DFT results

Sr14Sn3As12 (R3), (10-11) surface, ending in Sr over As, from the bulk band edges
functional: r2SCAN+rVV10
electron affinity χ: 2.70 eV

NaNbS2 (P63/mmc), (10-10) surface, ending in half a plane of NaNb over S, from the bulk band edges
functional: HSE06
electron affinity χ: 1.99 eV

Tl2Te3 (C2/c), (100) surface, ending in Te over Tl, from the bulk band edges
functional: r2SCAN+rVV10
electron affinity χ: 4.20 eV

Na2VO(P2O7) (P21/c), (110) surface, ending in O over O and O, from the bulk band edges
functional: r2SCAN+U
electron affinity χ: 4.85 eV

NiRhF6 (R-3), (01-12) surface, ending in half a plane of F over 2 F and NiRh, from the bulk band edges
functional: HSE06
electron affinity χ: 7.83 eV

In3AsP2 (#9), (0 1 0) face, In2AsP-terminated, with In2P2 beneath, from the bulk band edges
functional: r2SCAN+rVV10
electron affinity χ: 4.56 eV

barium zinc tungstate (Ba2ZnWO6) (#225), (1 1 0) face, terminated by 2 O, with Ba2ZnWO2 beneath, from the bulk band edges
functional: HSE06
electron affinity χ: 2.58 eV

KGdPdO3 (C2/m), (20-1) surface, ending in O over K, from the bulk band edges
functional: r²SCAN
electron affinity χ: 3.50 eV

CuBSeS (Cc), (20-1) surface, ending in Se over B, from the bulk band edges
functional: HSE06
electron affinity χ: 3.14 eV

Cu2ZnSiSe3S (#8), (1 1 0) face, terminated by a half-occupied layer of Se, with Cu beneath, from the bulk band edges
functional: HSE06
electron affinity χ: 4.35 eV

Ag3PdF7 (#8), (1 1 0) face, F-terminated, with Ag beneath, from the bulk band edges
functional: r²SCAN
electron affinity χ: 6.73 eV

Ca3Mg2Cu2Sb4 (P-3m1), (10-11) surface, ending in Cu over Sb, Ca, Mg and Sb, from the bulk band edges
functional: HSE06
electron affinity χ: 2.95 eV

T-lanthanum cuprate (#139), (1 0 1) face, O-terminated, with La beneath, from the bulk band edges
functional: HSE06
electron affinity χ: 1.76 eV

Sr2LaSbO6 (P21/c), (10-1) surface, ending in O over O and O, from the bulk band edges
functional: r²SCAN
electron affinity χ: 1.14 eV

Co4B6O13 (#217), (1 1 0) face, terminated by a half-occupied layer of B, with 2 O beneath, from the bulk band edges
functional: r2SCAN+U
electron affinity χ: 3.63 eV

K3NpO4(OH)2·2H2O (#14), (1 0 0) face, H-terminated, with O and K beneath, from the bulk band edges
functional: r²SCAN
electron affinity χ: 2.57 eV